First-principles data

indium gallium zinc oxide (InGaZnO4) (P2/m, No. 10), substitutional Os impurity at the Ga site (Os_Ga), cation-ordered structure, total magnetic moment 1 μB for q = +2 and 0 μB for q = +1 by HISS (remark: the spin is unsure) -> mass-weighted structural difference ΔQ = (Σ mi ΔR_i²)^½ between charge states +2 and +1 2.01 amu^½ Å, largest atom displacement on changing charge state, +2/+1 0.10 Å
densified amorphous SiO2, one H2 molecule by r2SCAN+rVV10 (remark: not checked against measurements; the glass is a bond-switching model) -> solution energy at the most stable site (relative to the free gas, negative if bound, median of 5 cells) -0.10 eV, ZPE-corrected solution energy at the most stable site (relative to the free gas, negative if bound, median of 5 cells) -0.01 eV
adsorbed CO2 on Ru(10-15) by rev-vdW-DF2 (remark: this method missed its lab check on binding energies) -> Gibbs adsorption energy within the harmonic approximation at 200 °C and 10 Pa -0.03 eV, Gibbs adsorption energy within the harmonic approximation at 300 °C and 10 Pa 0.22 eV, Gibbs adsorption energy within the harmonic approximation at 400 °C and 10 Pa 0.46 eV
beta-N4Si3 (P63/m, No. 176), Si self-interstitial (Si_i), charge state +1, total spin 1/2, approximate point group S6 by r2SCAN on HSE06 geometries -> spin population summed over all N atoms 0.29 electrons, spin population summed over all Si atoms 0.71 electrons
Si (Fd-3m, No. 227), uniaxial strain εzz, z ⊥ (111), εxx = εyy = εxy = 0 by RPBE (remark: not checked against measurements) -> ideal strength under uniaxial strain (first maximum of the true stress) 18.0 GPa, engineering tensile strain at peak stress 18 %
amorphous indium gallium zinc oxide with an atomic ratio of In:Ga:Zn = 3:1:2, O atom (neighbours Ga at 1.88 Å (which has 5 O), In at 2.15 Å (6 O), In at 2.18 Å (5 O); 3.52 Å from the defect) at interstitial H (charge -1; as H on metal; nearest metals Zn at 1.8 Å, In at 1.9 Å, Zn at 2.5 Å, In at 2.7 Å and Ga at 3.3 Å) by HSE06 ΔSCF on r2SCAN geometries (remark: not checked against measurements; a learned potential made the glass; usually not the lowest form at this charge; includes a lasting rearrangement of the glass; without the cell's charged background, about 0.2 eV higher per unit of positive charge) -> O 1s binding energy relative to the average for oxygen in the defect-free film -0.25 eV
amorphous HfO2 with 6.7 OH/nm², reaction O-H* + PH2(tBu) → O-PH(tBu)* + H2 (PH2(tBu) = (tert-butyl)phosphine), A = 1.19 nm² per cell by rev-vdW-DF2//r2SCAN+rVV10 (remark: not checked against measurements; one patch of a glass that a learned potential made) -> net reaction energy with reactants and products at infinite separation and the surface annealed -0.44 eV
fully Si–OH terminated 4H-SiC(0001) (one OH per top Si) after Cl replaces 1.0 × 10¹⁴ OH per cm², surface area of 0.98 nm² per cell by r2SCAN+rVV10 (remark: on the hexagonally stacked one of this polytype's two terraces; the starting surface has a lower form; this method missed its lab check on level shifts) -> shift of the vacuum level from the unmodified surface, relative to the potential deep in the slab 0.16 eV
CF3C(O)CO* dissociation into CF3CO* and CO* on Rh(211) by r2SCAN+rVV10//rev-vdW-DF2 (remark: the same calculation in rev-vdW-DF2 missed its lab check; the slab's lower magnetic state isn't used) -> reaction barrier measured from the adsorbed reactant 0.41 eV